Crystal; Space group; System; Functional; Result; expt.
Ta4GeSi7; P3212; -; r2SCAN; "theoretical density 9.41 g/cm^3; decomposition energy ΔEd (compound minus competing phases) 22 meV atom⁻¹; atomisation energy per atom 6.12 eV per atom; electronic DOS g(EF) 0.31 per eV per atom"; -
K2CdZn2GeTe6; C2/c; -; HSE06; calculated energy gap 1.28 eV; -
Ta3AuAl2C; Fd-3m; -; r²SCAN, intrinsic part, bands filled at 300 K; "r2SCAN SHC -784 ħ/e S/cm; σSH (r2SCAN, spin ∥ spin current) 0 ħ/e S/cm"; -
TmB2C; R-3m; -; r2SCAN; volume per atom 10.9 Å³/atom; -
Zn3Ti4N7; R3; -; r2SCAN; incompressibility 174 GPa; -
Sn3S4; C2/m; -; derived from AMSET without the carriers' screening of phonons (r²SCAN's bands fitted to HSE06's, with spin-orbit coupling), and from the phonons' Boltzmann equation (r²SCAN+rVV10); maximum p-type thermoelectric figure of merit at 300 K (calculated κL) 0.09; -
NaBiNb4O4F16; C2; -; r²SCANh; calculated energy gap 5.51 eV; -
NaPd4Sn4(110) surface; I4/m; -; r2SCAN; surface energy σ 0.60 J/m^2; -
CsTlCdTe3; Cc; -; r²SCAN+rVV10; calculated energy gap 0.97 eV; -
Li2ZrS3; C2/m; -; r2SCAN; volume per atom 18.0 Å³/atom; -
Zr2BeBN; R3m; -; r2SCAN; r2SCAN square-wire resistivity ρ (w = 8 nm, T = 300 K) 39.9 uOhm cm; -
Zn2SeS; P-4m2; -; DD-r²SCANH with spin-orbit coupling; offset of the lowest direct gap above the band gap computed with DD-r²SCANH 0.00 eV; -
YCo2In; Fm-3m; -; r2SCAN; "shear modulus of elasticity 56 GPa; Young's modulus of elasticity 136 GPa"; -
Mg3WN4; Pmn21; -; HSE06; calculated Eg (direct) 4.98 eV; -
Pd5Al3(010) surface; Pbam; -; r2SCAN; surface energy σ 1.76 J/m^2; -
HfGeTe; P4/nmm; -; r²SCAN+rVV10; formation energy per atom -0.77 eV per atom; -
Cu2MgGeTe4; I-42m; -; AMSET without the carriers' screening of phonons (r²SCAN's bands fitted to HSE06's, with spin-orbit coupling); "Fröhlich scattering fraction for holes in the impurity-free crystal at 600 K 86 %; AMSET peak σS² along the most favorable axis divided by σS² along the least favorable axis at equal p-type doping and 600 K 1.0; maximum p-type power factor along the best axis at 600 K from AMSET 34.9 μW/(cm K²); p-type conductivity at p = 10¹⁹ cm⁻³ and 600 K (AMSET) 156 S/cm; hole mobility at p = 10¹⁹ cm⁻³ and 600 K (AMSET) 97 cm²/(V s)"; -
Ba4ZnGa12Sn4P6; I-43m; -; r2SCAN; volume per atom 23.8 Å³/atom; -
RbSr10SnSb9; Iba2; -; r²SCAN+rVV10; calculated energy gap 0.79 eV; -
HfMnFe2Co4; I4/mmm; -; r2SCAN; net magnetization 1.86 μB/atom; -
Sr2LaAlO5; P21/c; -; HSE06; volume per atom 14.7 Å³/atom; -
Ta2AlC MAX phase; P63/mmc; spin-orbit: if heavy; the bands' velocities (r²SCAN, with PBEsol's spin-orbit correction); plasma frequency (r2SCAN, with any SOC correction) 4.85 eV; -
MnAlB; Cmcm; -; r2SCAN; formation energy per atom -0.30 eV per atom; -
Ga2Se3; P31; -; DD-r²SCANH with spin-orbit coupling; offset of the lowest direct gap above the band gap computed with DD-r²SCANH 0.00 eV; -
K2Ag3S2I; R-3m; -; r2SCAN; "theoretical density 3.86 g/cm^3; decomposition energy ΔEd (compound minus competing phases) 40 meV atom⁻¹; atomisation energy per atom 2.95 eV per atom"; -
SrLaAgTe3; Pnma; -; r²SCAN+rVV10; incompressibility 38 GPa; -
Zr2N(210) surface; P42/mnm; -; r2SCAN; surface energy σ 2.03 J/m^2; -
Sn4Sb; C2/m; -; r2SCAN; net magnetization 0.00 μB/atom; -
γ-copper iodide(100) surface; -; -; r2SCAN; E_vac − E_VBM 5.21 eV; CuI (F-43m): ionisation energy 6 eV (photoemission threshold)
MgZrN2; R-3m; -; r2SCAN; incompressibility 190 GPa; -
LiCo2VO6; Cmc21; -; r²SCAN+U; net magnetization 0.00 μB/atom; -
HgBe4Te4S; R3m; -; r2SCAN; net magnetization 0.00 μB/atom; -